First-principles data

Compound & Symmetry & Case & Method & Specific surface energy [J/m2] \\
\hline
TiNb5C5(101) surface & C2/m, no. 12 & - & DFT-r2SCAN & 1.9 \\
Mg2TeO5 & C2/c & (20-1) surface & r2SCAN+rVV10 & 1.6 \\
Rb3Li(O2)4(110) surface & I4/mmm, no. 139 & - & DFT-r2SCAN & 0.2 \\
NbTe2(001) surface & P21/m, no. 11 & - & r2SCAN+rVV10 & 0.2 \\
Pb3TeO6(100) surface & C2/c, no. 15 & - & r2SCAN+rVV10 & 0.5 \\
Sr7CaTa16O48(010) surface & Cm, no. 8 & - & DFT-r2SCAN & 1.2 \\
CaS3O10 & P21/c & (001) surface & DFT-r2SCAN & 0.2 \\
Sc5Pb3(0001) surface & P63/mcm, no. 193 & - & DFT-PBEsol & 1.1 \\